First-principles data

Ba2CaB6O12 in R-3
functional: DFT (PBEsol)
orientationally averaged effective hole mass (harmonic average): 2.457 m0
median ħω of optical transitions: 10.95 eV